Calculated properties

At the r2SCAN molecular dynamics level, the recoil ejection of N from the surface of (111)-oriented copper with 6.1 × 10¹⁴ nitrogen atoms/cm² added to its bare surface (outward normal impulse on the nitrogen atom, bound to the surface via 4 copper neighbors and recessed 0.16 Å from the highest atom, recoil energy 6.124 eV, one trajectory in a 0.66 nm² cell at 0 K) shows a N rise (t = 5.98 fs) of 0.54 angstrom, a N rise (t = 12.76 fs) of 1.07 angstrom, a N rise (t = 19.92 fs) of 1.50 angstrom, a N rise (t = 31.91 fs) of 2.02 angstrom, a N rise (t = 47.44 fs) of 2.54 angstrom and a N rise (t = 64.29 fs) of 3.00 angstrom.